First-principles data

## Al$_{4}$NAs$_{2}$P (I$\bar{4}$)
PBEsol results
remark: without LO-TO splitting
top zone-centre optical mode: 581 cm^-1

## CuCNSe (P6$_{3}$mc)
PET-OMat-S (machine-learned potential) results
remark: without LO-TO splitting
top zone-centre optical mode: 2173 cm^-1

## KNa$_{2}$Hg$_{3}$SbP (R3m), same cell size and shape as KNa$_{2}$Au$_{3}$SbP
PBEsol results
remark: without LO-TO splitting
top zone-centre optical mode: 257 cm^-1

## Pb2SSe (P-4m2)
r2SCAN results
remark: without LO-TO splitting
top zone-centre optical mode: 216 cm^-1